First-principles data

When neutral antisite Ru on the Hf sublattice in Ru6Hf2C (Fm-3m) (36-atom host supercell) is calculated with r2SCAN, the density of states within about 0.4 eV of the Fermi energy is 0.804 states/eV per atom.
We ran PBEsol on YNa2KBr6 (R3) and found that its average volume per atom is 32 Å³ per atom.
When the (010) surface of RaAg2SnS4 (I222) (10.8 Å film) is calculated with HSE12s, the E_vac − E_CBM is 3.8 eV.
We ran r2SCAN+SOC on Ru substituting for Ir in Ca2IrCuN (P4/mmm) (1 in 6) (remark: doubtful: it includes the strain energy of another functional's geometry) and found that its energy of substitution is 0.6 eV.
When a neutral Te-on-Sn antisite (next to 5 Se and 1 Te) in Sn2Se3Te (Pm) (24-atom cell) is calculated with rVV10 (remark: doubtful: it relaxed to a cell whose proportions differ from the given one's by over 8%), the density of states within about 0.4 eV of the Fermi energy is 0.394 states/eV per atom.
When the (010) surface of AlWO4 (P2_1/c) (thickness t = 4.5 Å) is calculated with r2SCAN, the mean nearest-neighbour (NN) spacing is 1.805 Å, the vertical distance between the film's topmost and bottommost nuclei is 4.326 Å and the separation of the closest pair of atoms is 1.773 Å.
We ran mBEEF on a neutral O vacancy (site 2 of 4) in SnZnO3 (Pnc2) (40-atom supercell, referenced to the pure elements) (remark: doubtful: it includes the strain energy of another functional's geometry) and found that its energy of formation is 3.6 eV.
We ran HSE12 on the (001) surface of Sn3Sb2As (I4/mmm) (thickness t = 17.9 Å) (remark: doubtful: it includes the strain energy of another functional's geometry) and found that its specific surface energy is 0.3 J/m².
We ran LDA+U on the (311) surface of CmO2 (Fm-3m) (thickness t = 9.7 Å) and found that its total magnetic moment per atom is 2.0 Bohr magnetons per atom.
When the (110) surface of YB6 (Pm-3m) (thickness t = 11.5 Å) is calculated with r2SCAN, the mean nearest-neighbour (NN) spacing is 1.833 Å, the vertical distance between the film's topmost and bottommost nuclei is 10.41 Å and the separation of the closest pair of atoms is 1.628 Å.
We ran r2SCAN on a Ga-on-Hg substitution in AlHg2AgSe4 (I-42m) (1 in every 8 substituted) and found that its computed widest band gap in the vicinity of the Fermi level is 0.424 eV and its computed electronic gap between occupied and empty levels is 0.000 eV.
We ran r2SCAN on a neutral Ni vacancy (site 4 of 4) in Ni4MoTiSi9 (Cm) (45-atom supercell, referenced to the pure elements) and found that its energy of formation is 2.5 eV.